Simulation summary

At the r2SCAN level, interstitially incorporated Co in amorphous Si₄O₅N₂ (charge 0, mean over cells) (remark: a learned potential made the glass; an electronic state is unsure; charge or spin leaves the guest in some cells) shows a Bader charge of Co (at the transition state of migration) of 0.51 e, a net spin moment (at the transition state of migration) of 3 μB, a distance from Co to its nearest atom (at the transition state of migration) of 2.08 Å and a strain energy of the glass (at the transition state of migration) of 1.48 eV. According to r2SCAN on r2SCAN+rVV10 geometries, a surface Co atom (bonded to 9 Co, and to N of the adsorbate; 0.3 Å above the adsorbate-free surface's top heavy atom) beside intact adsorbed NMe3 on pristine cobalt (0001) substrate (coverage 1.19 per nm²) has a Bader charge of Co (ground state) of 0.16 e, a Bader charge of Co (with the core hole, counting its charge) of 0.04 e, a local spin moment of Co (ground state) of 1.86 μB and a local spin moment of Co (with the core hole) of 0.58 μB.